* ErFeB4 [Pbam]: PBE heat of formation -0.6 eV/atom
* Nb2MoReS8 [Pmm2], -0.8% uniaxial strain along [100]: TPSS DOS within ~0.4 eV of EF 0.243 states/eV per atom
* KHgAs [P63mc]: PBE (remark: doubtful: it includes the strain energy of another functional's geometry) heat of formation -0.3 eV/atom
* MgSnSe2 [P4/nmm]: rVV10 heat of formation -0.6 eV/atom